## NH4H2PO2 (space group Cmme)
HSE06 hybrid DFT results
calculated minimum direct band gap: 6.72 eV

## perovskite MnGeO3
r2SCAN meta-GGA results
calculated minimum direct band gap: 1.56 eV

## V3Re2F15 (space group C2)
r2SCAN+U results
calculated minimum direct band gap: 0.06 eV

## AgSnSbSe3 (space group P3m1)
HSE06 hybrid DFT results
calculated minimum direct band gap: 0.29 eV

## Sn3Ge2Br8 (space group P-3m1)
HSE06 hybrid DFT results
calculated minimum direct band gap: 0.43 eV

## HgAlCrF5 (space group Imma)
r2SCAN+U results
calculated minimum direct band gap: 2.66 eV

## Ba2HfZrO6 (space group P4/mmm)
r2SCAN meta-GGA results
calculated minimum direct band gap: 4.02 eV

## V2WCl7 (space group Cm)
r2SCAN+U results
calculated minimum direct band gap: 1.93 eV